When Al3 Ca2 Mg1 (R-3m) is calculated with BLYP, the E_form is -0.35 eV atom⁻¹.

We ran TPSS on K1 Se3 Tl1 (Cmc2_1) (remark: doubtful: it includes the strain energy of another functional's geometry) and found that its E_form is -0.56 eV atom⁻¹.

We ran PBEsol on Hf2VSSe5 (P3m1) (remark: doubtful: it includes the strain energy of another functional's geometry) and found that its E_form is -1.15 eV atom⁻¹.

We ran PBEsol on PbHgSSe (P3m1) and found that its E_form is -0.34 eV atom⁻¹.

We ran LDA on Al4 As2 N1 Sb1 (I-4) and found that its E_form is -0.54 eV atom⁻¹.

We ran r2SCAN on Cl6 La1 Rb3 (R-3) and found that its E_form is -2.46 eV atom⁻¹.

When Ag1 B1 Ti1 (Cmcm) is calculated with PBEsol, the E_form is -0.55 eV atom⁻¹.

We ran LDA on Cu1 Li1 S2 Se2 Sn1 Zn1 (P1) (remark: doubtful: it includes the strain energy of another functional's geometry) and found that its E_form is -0.66 eV atom⁻¹.